DFT results

compound & symmetry & method & net magnetization [μB/atom] \\
\hline
iron orthoniobate & P-42_1m & r2SCANh & 0.00 \\